Simulation summary

Formula, System, Theory, Remark, Result
bare TiN(100), "reaction [C2H4S2]H* + MoO2Cl2 → [C2H4S2]MoO2Cl* + HCl at a full inhibitor layer of 1,2-ethanedithiol (bound by ethanedithiol → C2H5S2* + ½ H2; 3.4 per nm²), 1.78 nm² cell", r2SCAN+rVV10, not checked against measurements; the reference layer relaxed to a lower form, reaction energy (from the separated reactants to the separated products) -0.53 eV
amorphous HfO2 with 6.7 OH per nm², "reaction O-H* + HfCpCl3 → O-HfCl3* + CpH (HfCpCl3 = trichloro(cyclopentadienyl)hafnium) at a full inhibitor layer of butanethiol (bound by BuSH + OH* → C4H9S* + H2O; 3.3 per nm²), 1.19 nm² cell", rev-vdW-DF2//r2SCAN+rVV10, "not checked against measurements; a surface atom is drawn up, over an unknown barrier; one patch of a glass that a learned potential made", reaction energy (from the separated reactants to the adsorbed products) 0.39 eV
clean (0001) facet of Ru, "reaction Co(CO)3(NO) → Co(CO)2(NO)* + CO* at a full inhibitor layer of (dimethylamino)trimethylsilane (bound by SiMe3(NMe2) → SiC5H14N* + ½ H2; 1.9 per nm²), 1.57 nm² periodic slab model", rev-vdW-DF2//r2SCAN+rVV10, "not checked against measurements; the inhibitors move aside, over an unknown barrier", reaction energy (from the separated reactants to the adsorbed products) -3.04 eV
α-cristobalite SiO2(101) with 4.9 single silanols per nm², "reaction Ru(PhEt)(Et-chd) → Ru(PhEt)* + Et-chd (with further changes of bonds; Ru(PhEt)(Et-chd) = (1-ethyl-1,4-cyclohexadiene)(ethylbenzene)ruthenium), 1.63 nm² cell", optB88-vdW//r2SCAN+rVV10, not checked against measurements; other bonds change too, reaction energy (from the separated reactants to the adsorbed products) 0.06 eV; reaction energy (from the separated reactants to the separated products) 0.50 eV; desorption energy of the gaseous product 0.44 eV